* monoclinic O2W (space group P21/c): AM05 local spin moment on W 0.00 μB